TASK gives a (001) film of In2HfO5 (about 11 Å thick (on the ordered crystal's own axes), with V for the outermost In) an ionisation energy of 3.99 eV.
PBE0 predicts that the Bi_Cu defect in H2CuSe2O6 (P2_1/c) (1 in every 4 substituted) (remark: not the ground state) has a calculated maximum bandgap in the neighbourhood of the Fermi energy of 2.597 eV, a cell spin magnetic moment of 2 μB and a maximum local spin moment of 0.614 μB.
r2SCAN+rVV10 predicts that the Ni_Cu defect in HfPt6Cu (P4/mmm) (1 in every 4 substituted) (remark: doubtful) has a cell spin magnetic moment of 1.64 μB.
DFT-HSE06 predicts that an ordered LaNiAs0.5P0.5(11-20) slab (P-6m2) (6.1 Å slab) has a calculated band gap Eg of 0.45 eV.
DFT-r2SCAN predicts that TaMo7 (R-3m) has a volume of 15.9 Å^3/atom.
DFT-PBEsol gives Nb3CoSb (P21/m) a N(E) within ~0.4 eV of EF of 0.825 states/eV per atom, a shear modulus (VRH average) of 62.53 GPa, a VRH-averaged elastic modulus E of 166.4 GPa, a highest phonon frequency at q = 0 for the cell used in the calculation of 335.2 cm⁻¹, a polycrystalline Poisson's ratio ν (Hill average) of 0.331 and a longitudinal wave velocity of the polycrystalline aggregate of 5.304 km s⁻¹.
DFT-HSE06 predicts that a Pt8In(100) slab (I4/mmm) (16.8 Å slab) (remark: doubtful: it includes the strain energy of another functional's geometry) has a surface energy per unit area of 2.06 J m⁻².
DFT-PBEsol gives a Ta2MoGa2(100) slab (P4/mbm) (10.0 Å slab) a N(E) within ~0.2 eV of EF of 0.670 states/eV per atom.
DFT-r2SCAN gives Ti2RhN (R-3m) a lattice constant a of 2.940 angstrom and a lattice parameter c of 19.72 angstrom.
MS0 predicts that a neutral Mn vacancy in CaMg2MnSe4 (Fmmm) (32-atom cell, from the pure elements) (remark: doubtful: it includes the strain energy of another functional's geometry) has a formation energy of 2.05 eV.
DFT-HSE06 gives a BaMgF4(010) slab (Cmc2_1) (21.9 Å slab) a CBM depth below vacuum of 0.85 eV.
N12 gives Zn5S2SeTe2 (R3m) (remark: doubtful: it includes the strain energy of another functional's geometry) a heat of formation of -0.53 eV per atom.
DFT-HSE06 gives Cr substituting for Ir in Ca4IrO6 (R-3c) (1 in 4) a calculated maximum bandgap in the neighbourhood of the Fermi energy of 1.887 eV, a calculated E_gap (HOMO-LUMO) of 0.292 eV, a cell spin magnetic moment of 7 μB and a maximum local spin moment of 2.809 μB.
DFT-HSE06 predicts that the (101) surface of Pt2AgGa2 (P4/mbm) (10.5 Å film) has a N(E) within ~0.2 eV of EF of 0.274 states/eV per atom.
DFT (LDA) gives the V_Ca^{0} defect (next to 10 Ca and 2 Mg) in Ca5Mg (P-62m) (cell size N_atoms = 36) a N(E) within ~0.4 eV of EF of 1.205 states/eV per atom.
DFT-r2SCAN gives a neutral Ti-on-Fe antisite in TiFe3C (Pm-3m) (35-atom cell) an average outward relaxation of the first-neighbor shell around the defect of 0.089 angstrom and a maximum host-atom displacement of 0.110 angstrom.
HISS predicts that a V5Ru2Fe(100) slab (I4/mmm) (8.3 Å slab) has a calculated band gap Eg of 0.00 eV.
DFT-r2SCAN gives the P_As defect in Pt5NiAs (Pmmm) (1 in every 4 substituted) (remark: doubtful: the cells may be in different spin or electronic states, so their differences needn't come from the stated change) a N(E) within ~0.4 eV of EF of 0.646 states/eV per atom and a maximum local spin moment of 1.324 μB.
DFT-HSE06 predicts that the Ta_Hf defect (site 2 of 3) in Hf3TiIn (Cmcm) (with 8.33% tantalum) has a N(E) within ~0.4 eV of EF of 0.651 states/eV per atom.
DFT-HSE06 predicts that a MgSnO2(100) slab (Ama2) (14.5 Å slab) has an ionisation energy of 4.91 eV.
DFT-PBEsol gives the Ti_Sc defect (site 1 of 3) in Sc2S3 (R-3) (1 in every 12 substituted) a substitutional energy of 1.63 eV.
DFT-r2SCAN predicts that a neutral Ni vacancy in NiGaSn (F-43m) (24-atom cell, from the pure elements) has a formation energy of 1.14 eV.
rVV10 predicts that P substituting for Se (site 1 of 4) in HfPt4S2Se8 (P-3m1) (3.12% P) has a N(E) within ~0.4 eV of EF of 0.221 states/eV per atom.
r2SCAN+SOC gives C14 Laves phase ScTc2 (P63/mmc) a N(E) within ~0.4 eV of EF of 0.844 states/eV per atom.